Simulation summary

clinopyroxene FeLiO6Si2 in C2/c; HSE06; electronic contribution to the dielectric constant: 3.18; optical index n: 1.78; birefringence magnitude: 0.037; below-gap reflectance: 0.079; electronic polarizability: 10.5 Å³ per formula unit
UB4O8 in C2/c; HSE06; electronic contribution to the dielectric constant: 3.64; optical index n: 1.91; birefringence magnitude: 0.071; below-gap reflectance: 0.097; electronic polarizability: 12.4 Å³ per formula unit
AgCaSeTe2Y in Cmcm; HSE06; electronic contribution to the dielectric constant: 8.02; optical index n: 2.83; birefringence magnitude: 0.084; below-gap reflectance: 0.229; electronic polarizability: 27.3 Å³ per formula unit
BaO3SrZn in Cmcm; r2SCAN; electronic contribution to the dielectric constant: 3.65; phonon contribution to the static permittivity: 10.1; optical index n: 1.91; birefringence magnitude: 0.102; below-gap reflectance: 0.098; electronic polarizability: 12.0 Å³ per formula unit
AsP3 in Cm; HSE06; electronic contribution to the dielectric constant: 11.3; optical index n: 3.36; birefringence magnitude: 0.830; below-gap reflectance: 0.293; electronic polarizability: 15.3 Å³ per formula unit
lead manganese tungstate in Fm-3m; r2SCAN+U and HSE06 (remark: has imaginary modes); electronic contribution to the dielectric constant: 5.92; optical index n: 2.43; birefringence magnitude: 0.000; below-gap reflectance: 0.174; electronic polarizability: 19.7 Å³ per formula unit; wavenumber of the highest-lying longitudinal polar phonon: 711 1/cm
dithallium pentasulfide in P2_12_12_1; HSE06; electronic contribution to the dielectric constant: 6.23; optical index n: 2.50; birefringence magnitude: 0.105; below-gap reflectance: 0.183; electronic polarizability: 27.3 Å³ per formula unit
GeInO3 in P-31m; HSE06; electronic contribution to the dielectric constant: 3.62; optical index n: 1.90; birefringence magnitude: 0.069; below-gap reflectance: 0.097; electronic polarizability: 8.11 Å³ per formula unit